With DFT-r2SCAN, we obtain for a Mo atom occupying a Cr lattice site (MoCr) in CrFeIr2 (space group Pmm2) (1 in 8) (remark: doubtful) an a-axis lattice constant of 2.778 Å, a unit-cell edge length b of 4.261 Å, a cell length c of 4.549 Å, an average bond length at the dopant site (12 nearest neighbors) of 2.683 Å and a relative change in volume per atom of 8.016 %. With DFT-PBEsol, we obtain for the (11-20) surface of AgSn2Sb (space group R-3m) (4.2 Å film) an electronic DOS in a window of about ±0.2 eV centered on the Fermi energy of 0.440 states/eV per atom. With DFT-r2SCAN, we obtain for NbRu2In (space group Fm-3m) an a-axis lattice constant of 6.346 Å, a D_calc of 10.65 g/cm3, a mean nearest-neighbour (NN) spacing of 2.748 Å and a mean interatomic distance between indium and its 8 nearest neighbouring atoms of 2.748 Å. Calculations on a Se atom occupying a S lattice site (SeS) (site 1 of 2) in TaS2H (space group R3m) (1 in 14) with DD-RSH-CAM yield a theoretical widest gap in the density of states around E_F of 2.718 eV and a theoretical HOMO-LUMO gap of 2.718 eV. Calculations on the (0001) surface of rhombohedral SmOF (12.8 Å film) with SevenNet-l3i5 (machine-learned potential) yield a surface energy per unit area of 0.95 J/m². Calculations on SnPb4Se5S (space group C2/m) with DFT-PBEsol yield an electronic DOS in a window of about ±0.4 eV centered on the Fermi energy of 0.430 states/eV per atom. Calculations on a neutral As antisite on the Sb site (AsSb) in Ga3As2Sb (space group P-4m2) (24-atom cell, from the pure elements) with DFT-HSE06 (remark: doubtful: it includes the strain energy of another functional's geometry) yield a ΔE_f of -0.55 eV. Calculations on the (11-20) surface of V2Ru (space group P-3m1) (10.3 Å film) with DFT-PBEsol yield an electronic DOS in a window of about ±0.2 eV centered on the Fermi energy of 1.083 states/eV per atom. Calculations on the (110) surface of RhPdZnAl (space group P4mm) (4.3 Å film) with DFT-HSE06 yield a theoretical E_gap of 0.00 eV. Calculations on a (010)-oriented film of CaMg2Cu2 (about 9 Å thick (on the ordered crystal's own axes), with In for the outermost Mg) with DFT-PBEsol (remark: doubtful) yield an electronic DOS in a window of about ±0.2 eV centered on the Fermi energy of 0.690 states/eV per atom. Calculations on NbRu6Al5 (space group C2/m) with DFT-r2SCAN yield an electronic DOS in a window of about ±0.4 eV centered on the Fermi energy of 0.621 states/eV per atom. With EAM (force field), we obtain for the (100) surface of MoCo3 (space group Pmmn) (6.0 Å film) a surface energy per unit area of 1.75 J/m². Calculations on the (100) surface of Mg4Rh3Cu (space group I4/mmm) (10.9 Å film) with DFT-PBEsol yield a surface energy per unit area of 1.57 J/m². With DFT-r2SCAN, we obtain for Hf2N (space group Pnnm) a formation energy of -1.36 eV/atom. With DFT-r2SCAN, we obtain for a N atom occupying an O lattice site (NO) (4-fold site) in RbCrS2O8 (space group P-3) (1 in 24) an a-axis lattice constant of 4.796 Å, a cell length c of 8.482 Å, a d_avg (doped site to nearest atom) of 1.512 Å and a relative change in volume per atom of 1.143 %. Calculations on a neutral Al vacancy defect (VAl) in ScAgCuAl (space group F-43m) (32-atom cell) with DFT-PBEsol yield an electronic DOS in a window of about ±0.4 eV centered on the Fermi energy of 0.430 states/eV per atom. Calculations on YSc6N7 (space group Immm) with SevenNet-0+D3(BJ) (machine-learned potential) yield a polycrystalline shear modulus in the Voigt-Reuss-Hill approximation of 105.6 GPa, a modulus of elasticity (Hill average) of 268.9 GPa and a Poisson's ratio from the Hill-averaged bulk and shear moduli of 0.273. With DFT-r2SCAN, we obtain for a Be atom occupying a Li lattice site (BeLi) in KLiMgO2 (space group C2/m) (1 in 6) an a-axis lattice constant of 10.72 Å, a unit-cell edge length b of 3.334 Å, a cell length c of 8.360 Å, an average bond length at the dopant site (6 nearest neighbors) of 1.911 Å and a relative change in volume per atom of 2.926 %. With r2SCAN+D3(BJ)-ATM, we obtain for a Nb atom occupying an Au lattice site (NbAu) in A15 Ta3Au (25% Nb) an electronic DOS in a window of about ±0.4 eV centered on the Fermi energy of 0.806 states/eV per atom. With r2SCAN+SOC, we obtain for a neutral vanadium antisite on the Ir site in V6IrGa (space group Pm-3) (32-atom cell) an electronic DOS in a window of about ±0.4 eV centered on the Fermi energy of 0.884 states/eV per atom. With DFT-r2SCAN, we obtain for chalcopyrite CdSiAs2 (space group I-42d) a reciprocal of the direction-averaged inverse hole effective mass of 0.161 m₀, a polycrystalline shear modulus in the Voigt-Reuss-Hill approximation of 34.83 GPa, a modulus of elasticity (Hill average) of 89.41 GPa, an elastic constant C11 of 105.5 GPa, an elastic constant C12 of 49.81 GPa and an elastic constant C13 of 55.23 GPa. Calculations on a neutral Ta-on-Co antisite in a sheet of PdCo2Ta4Se12 (38-atom cell) with DFT-PBEsol yield a thickness excluding van der Waals radii of 5.649 Å, an average displacement of first-nearest-neighbor atoms away from the defect site of 0.184 Å and a largest displacement of a host atom of 0.554 Å. With DFT-r2SCAN, we obtain for the (11-20) surface of Pd2Te3 (space group R-3m) (4.0 Å film) an electronic DOS in a window of about ±0.2 eV centered on the Fermi energy of 0.334 states/eV per atom. With DFT-PBEsol, we obtain for Sc5SiSeS3 (space group Cm) an average volume per atom of 18.1 Å³ per atom. Calculations on Nb2WS6 (space group C2/m) with r2SCAN+rVV10+SOC (remark: doubtful) yield an electronic DOS in a window of about ±0.2 eV centered on the Fermi energy of 0.293 states/eV per atom. With DFT-r2SCAN, we obtain for Ca5Al4 (space group C2/m) an electronic DOS in a window of about ±0.4 eV centered on the Fermi energy of 0.671 states/eV per atom. With MS-B86bl, we obtain for the (10-10) surface of TiPdAl (space group P63/mmc) (15.4 Å film) an E_vac − E_F of 4.73 eV. With DFT-HSE06, we obtain for WTiMo2Se8 (space group Pmm2) an electronic DOS in a window of about ±0.4 eV centered on the Fermi energy of 0.213 states/eV per atom. With BEEF-vdW, we obtain for a neutral As vacancy defect (VAs) (site 2 of 4) in Ga2Al5BAs8 (space group Fmm2) (32-atom cell) a largest atomic spin magnetic moment of 0.072 μB. With HISS, we obtain for a neutral Ca vacancy (next to 4 Au and 3 Ga) in Ca4AuGa3 (space group Pmm2) (32-atom cell) an electronic DOS in a window of about ±0.4 eV centered on the Fermi energy of 0.405 states/eV per atom. With TASK, we obtain for a neutral Mg vacancy defect (VMg) (next to 4 Mg, 8 Rh and 2 Si) in Mg2Rh3Si (space group Cmmm) (36-atom cell) an electronic DOS in a window of about ±0.4 eV centered on the Fermi energy of 0.278 states/eV per atom. Calculations on the (010) surface of ZnSiO3 (space group Pnc2) (14.4 Å film) with DFT-PBEsol yield an ionisation energy of 6.81 eV.